Simulation summary

CoAu7 (Fm-3m, #225) | EAM (force field) (remark: not the ground state) | lowest q = 0 optical phonon frequency ν_opt (minus sign if imaginary): 42.37 cm⁻¹
Cu3AgSn5 (I-4m2, #119) | PET-OMAD-S (machine-learned potential) | lowest q = 0 optical phonon frequency ν_opt (minus sign if imaginary): 40.76 cm⁻¹
K2PbTa2O7 (I4/mmm, #139) | DFT (LDA) | lowest q = 0 optical phonon frequency ν_opt (minus sign if imaginary): -68.20 cm⁻¹
ordered Mg0.4Cd0.6S0.2Se0.8 (Imm2, #44) | DFT-r2SCAN | lowest q = 0 optical phonon frequency ν_opt (minus sign if imaginary): 35.82 cm⁻¹